{"compound": "TiWO5", "space_group": "Pmn21", "system": "+1.6% biaxial strain in the (001) plane", "method": "PBE", "longest O bond length in the first coordination shell [Å]": 2.028, "relative change in the (001) interplanar spacing [%]": -1.253}
{"compound": "ScSbO4", "space_group": "Cmmm", "method": "PBE", "longest O bond length in the first coordination shell [Å]": 2.180}
{"compound": "PbHfO3", "space_group": "Amm2", "system": "+2.4% biaxial strain in the (100) plane", "method": "r2SCAN", "longest O bond length in the first coordination shell [Å]": 2.255, "relative change in the (100) interplanar spacing [%]": -1.546}
{"compound": "ordered Sn0.5Ge0.25Si0.25O2", "space_group": "P2/m", "system": "+3% biaxial strain in the (001) plane", "method": "PBEsol", "longest O bond length in the first coordination shell [Å]": 2.290, "relative change in the (001) interplanar spacing [%]": -3.362}
{"compound": "CaFeOS", "space_group": "Cmc21", "method": "PBE", "longest O bond length in the first coordination shell [Å]": 1.880}
{"compound": "CuO", "space_group": "Cmce", "method": "r²SCAN+rVV10", "longest O bond length in the first coordination shell [Å]": 1.965}
{"compound": "Zn2AgBiO4", "space_group": "Pmc21", "system": "+1.5% biaxial strain in the (001) plane", "method": "PBEsol", "longest O bond length in the first coordination shell [Å]": 2.160, "relative change in the (001) interplanar spacing [%]": -0.971}
{"compound": "ordered Ge0.5Si0.5O2", "space_group": "Cmmm", "system": "-1.5% biaxial strain in the (001) plane", "method": "PBE", "longest O bond length in the first coordination shell [Å]": 1.917, "relative change in the (001) interplanar spacing [%]": 0.908}
{"compound": "MgScYO4", "space_group": "Aem2", "system": "at 3 GPa", "method": "PBE", "longest O bond length in the first coordination shell [Å]": 2.234, "(V − V0)/V0 [%]": -3.262}
{"compound": "CaVAsO6", "space_group": "Cm", "system": "+0.5% biaxial strain in the (001) plane", "method": "r2SCAN", "longest O bond length in the first coordination shell [Å]": 1.959}
{"compound": "SiO2", "space_group": "Ima2", "system": "+2.25% biaxial strain in the (100) plane", "method": "PBEsol", "longest O bond length in the first coordination shell [Å]": 1.622, "relative change in the (100) interplanar spacing [%]": -2.263}
{"compound": "BeCo2O3", "space_group": "Imm2", "system": "-1% biaxial strain in the (001) plane", "method": "PBE", "longest O bond length in the first coordination shell [Å]": 1.702, "relative change in the (001) interplanar spacing [%]": 1.376}